1. cubic Y$_2$O$_3$, silicon-aluminum pair ($\mathrm{Si_{Y}}$–$\mathrm{Al_{Y}}$), charge +1, C1 symmetry, local vibrational mode: the 2nd highest of 5, mainly a stretch of O-Si: RPBE at r2SCAN's lattice (remark: its lab check passed, but had no case like this) harmonic frequency ω 762 cm-1
2. N on O's site near the interface of amorphous Al2O3 on amorphous InGa3Zn2O8, 6.3 Å into the amorphous InGa3Zn2O8 from interface 1, at a site bonded to 1 Ga + 2 In + 1 Zn: DFT-r2SCAN (remark: one site in one model; the glass itself may hold the carrier; includes a wider rearrangement of the stack; not converged with the cell's size; an unsure charge correction; the same calculation in HSE06 missed its lab check) Fermi level above the amorphous InGa$_3$Zn$_2$O$_8$ VBM at which charge states +5 and +3 have equal formation energy 1.31 eV, Fermi level above the amorphous InGa$_3$Zn$_2$O$_8$ VBM at which charge states +3 and -1 have equal formation energy 1.44 eV
3. the aqueous cleavage of the In-N bond of InCl2(H2O)-NHIn(OH)2(H2O) (a cluster model of InN) by HF2⁻, 3 further explicit waters, etchant at 1 mol/L, a path on which the metal first binds the new group: B3LYP-D4/C-PCM (remark: this method missed its lab check; the metal has fewer neighbors than in many solids, so may react far more easily than its film; the metal may hold too few waters; ωB97M-V's barriers on metals are below measured ones; forms with a further bridge, which can be much lower, were left out) free-energy increase ΔG at 25 °C between the two states identified by ωB97M-V as setting the barrier 68.5 kJ/mol
4. GaAlAs$_2$ (P-4m2) at a substitutional C doping level of 1.4×10²¹/cm³ (6.25% of As positions), ordered alloy, periodic array of neutral dopants, at the undoped r2SCAN lattice, no spin-orbit coupling: DFT-r2SCAN (remark: not checked against measurements) height of the zone-center valley above the bottom of the conduction band in the pure host 0.074 eV, doping-induced shift of the Γ valley relative to the conduction band edge -0.115 eV, E$_C$ at 0.94 of ΓM minus E$_{CBM}$ (undoped host) 0.303 eV, variation with doping of E$_c$ − E$_{CBM}$ for the valley at 0.94 of the way from Γ to M 0.048 eV